Calculated properties

According to DFT-HSE06, Cs₂Sb₂OF₁₀ in P2/c, No. 13 has a computed electronic band gap of 6.4 eV.